DFT results

Compound & Symmetry & Case & Theory & Remark & Total spin magnetic moment of the cell [μ_B] & Highest spin magnetic moment among all atomic sites [μ_B] \\
\hline
Mg3B2O6 & Pnnm & Hg_B center, 12.5% Hg substitution & GGA-PBEsol & - & 1 & 0.429 \\
ScAl3O6 & R3 & N substituting for O (site 1 of 2), 1 in 24 & GGA-PBEsol & - & 1 & 0.547 \\
Al2NP & R3m & Ge_P center, 7.69% Ge substitution & GGA-PBE & doubtful & 0.495 & 0.088 \\
TiO2 & Pnma & N substituting for O (2-fold site), 1 in 16 & r2SCAN meta-GGA & - & 1 & 0.572 \\
Cd5ZnSSe5 & Cm & Au substituting for Cd (site 1 of 5), 10% Au & RPBE & doubtful: the moment doesn't fit the electron count, so bands are partly filled on this k-mesh & 0.598 & 0.149 \\
rhombohedral B4C & - & V_B^{0} center (next to 6 B), supercell of 60 atoms & r2SCAN meta-GGA & - & 1 & 0.080 \\
Ag2ZnO4 & I41/amd, #141 & Zn-site B, 1 in 4 & r2SCAN meta-GGA & doubtful: the moment doesn't fit the electron count, so bands are partly filled on this k-mesh & 0.581 & 0.037 \\
In2GaN3 & P3m1 & V_Ga^{0} center (site 1 of 2), supercell of 36 atoms & HSE06 hybrid DFT & - & 2.994 & 0.530 \\
Hg2Zn3S2Te3 & Cm & V_S^{0} center (next to 4 Hg), supercell of 30 atoms & r2SCAN meta-GGA & doubtful & 0.222 & 0.021 \\
FeSbO4 & F222 & Fe_i^{0} center, supercell of 36 atoms & GGA-PBE & doubtful: the moment doesn't fit the electron count, so bands are partly filled on this k-mesh & 3.683 & 3.501 \\
ordered WS1.5Te0.5 & P-3m1 & In_W center (next to 6 S), 25% In substitution & GGA-PBEsol & doubtful & 0.142 & 0.036 \\
beta-InSe & - & V_In^{0} center, supercell of 32 atoms & PBE+D3 & doubtful & 0.426 & 0.045 \\
WMoSe4 & P-6m2 & V substituting for Mo, under -1.6% of biaxial strain in the (0001) plane, 1 in 4 & PBE+D3(BJ) & doubtful: the moment doesn't fit the electron count, so bands are partly filled on this k-mesh & 0.522 & 0.197 \\
β-Sn3N4 & - & Ga_Sn center, site fraction 1/12 & SCAN & doubtful: the run may have ended in a false, metastable or unconverged electronic or spin state & 0.000 & 0.000 \\
ordered Ge0.25Si0.75 & P3m1 & P_Si center (site 5 of 9), site fraction 1/27 & GGA-PBEsol & doubtful & 0.000 & 0.000 \\
TiMoSeTe3 & P3m1 & Mo_Ti^{0} center, supercell of 24 atoms & rev-vdW-DF2 & - & 1.985 & 0.822 \\